Computed values

formula; space group; theory; result
Ba4SrGaAl5; P-6m2; r²SCAN; "magnitude of CQ(Ga) 25.2 MHz; highest NQR transition frequency for Ga 12.6 MHz"
ScIrO4; P2_1/c, no. 14; r²SCAN; "magnitude of CQ(Ir) 341 MHz; highest NQR transition frequency for Ir 193 MHz"
K2Hg3IrO6; C2/m, no. 12; r²SCAN; "magnitude of CQ(Ir) 206 MHz; highest NQR transition frequency for Ir 110 MHz"
La4IrAu2; C2/m; r²SCAN; "magnitude of CQ(Au) 339 MHz; highest NQR transition frequency for Au 178 MHz"
stannite-type Cu2HgSiTe4; -; r2SCAN+rVV10; "magnitude of CQ(Hg) 64.7 MHz; highest NQR transition frequency for Hg 32.3 MHz"
Tl2Ba3SrCu2HgO10; I4mm, no. 107; r2SCAN+U; "magnitude of CQ(Hg) 739 MHz; highest NQR transition frequency for Hg 370 MHz"
Na2GeOsO6; P1, no. 1; r²SCAN; "magnitude of CQ(Os) 439 MHz; highest NQR transition frequency for Os 226 MHz"
SrIrPdGa2; I-4m2, no. 119; r²SCAN; "magnitude of CQ(Ir) 55.5 MHz; highest NQR transition frequency for Ir 27.8 MHz"
La2Au6Ga3; R-3c, no. 167; r²SCAN; "magnitude of CQ(Au) 161 MHz; highest NQR transition frequency for Au 90.2 MHz"
NaHgIn; P-6m2, no. 187; r²SCAN; "magnitude of CQ(Hg) 321 MHz; highest NQR transition frequency for Hg 161 MHz"
TiIrP; Pnma, no. 62; r²SCAN; "magnitude of CQ(Ir) 78.5 MHz; highest NQR transition frequency for Ir 44.4 MHz"
K2HgCl2F2; Pbam, no. 55; r²SCAN; "magnitude of CQ(Hg) 17.6 MHz; highest NQR transition frequency for Hg 8.83 MHz"